Computed values

Task: estimate the r²SCAN result for the (O_P + Cd_Ga) complex in GaP (ground-state structure at each charge state q) (remark: not checked against measurements).
Answer: (0/2-) transition level above the valence band 1.55 eV, pressure coefficient of the energy separation from the VBM up to the (0/-2) level 12 meV/GPa and rate of change with pressure of EC − ET for the (0/-2) level -31 meV/GPa

Q: What does HSE06 give for the (H_i + Si_N) complex in beta-Si3N4 (3-fold Si-coordinated N site, mean distance 1.74 Å, total magnetic moment 1 μB for q = -1 and 0 μB for q = -2, metastable configuration for q = -1) (remark: one charge is never the lowest (negative U); the pair isn't bound at some charges)?
A: The (1-/2-) double acceptor level above the valence band is 3.38 eV and the (1-/2-) double acceptor level below the conduction band is 2.39 eV.